Calculated properties

Calculations on Tl$_4$TiS$_4$ (space group P2$_1$/c, monoclinic) with r2SCAN+rVV10 yield a band center ε_3p − E$_{VBM}$ of occupied S states of -1.62 eV.

Calculations on CsLuS$_2$ (space group R$\bar{3}$m, rhombohedral) with r2SCAN+rVV10 yield a band center ε_3p − E$_{VBM}$ of occupied S states of -1.62 eV.

Calculations on KTlGa$_2$I$_4$ (space group P2/m, monoclinic) with r2SCAN+rVV10 yield a band center ε_4s − E$_{VBM}$ of occupied Ga states of -3.68 eV, a n(Ga 4p) per atom summed over filled states of 1.0, a n(I 5p) per atom summed over filled states of 5.3 and a band center ε_5p − E$_{VBM}$ of occupied I states of -2.20 eV.

Calculations on CsEuAsS3 (space group P21/c) with r2SCAN+rVV10 yield a band center ε_4s − E$_{VBM}$ of occupied As states of -12.38 eV, a n(As 4p) per atom summed over filled states of 2.8, a n(S 3p) per atom summed over filled states of 4.7 and a band center ε_3p − E$_{VBM}$ of occupied S states of -3.98 eV.